Formula; Case; Theory; Remark; IAO-derived net atomic charge q(Zn) in the ground state [e]
amorphous HfO2 on an amorphous In3GaZn2O8 substrate; "Zn atom (bonded to 3 O at 1.82 to 1.93 Å; 3.4 Å from the defect's centre; 1.6 Å into the amorphous In3GaZn2O8 from the interface) at an O vacancy with 2 Al in place of 2 Hf beside it (charge 0; 1.1 Å into the amorphous HfO2 from the interface) in a stack"; hybrid DFT (HSE06); "one small model of the interface; includes a wider rearrangement of the stack; atoms move off their sites"; 1.52
amorphous Al2O3 on an amorphous In3GaZn2O8 substrate; "Zn atom (bonded to 4 O at 1.91 to 2.05 Å; 1.7 Å from the defect's centre; 5.2 Å into the amorphous In3GaZn2O8 from the interface) at an O vacancy (charge +2; 5.2 Å into the amorphous In3GaZn2O8 from the interface) in a stack"; hybrid DFT (HSE06); "one small model of the interface; includes a wider rearrangement of the stack"; 1.49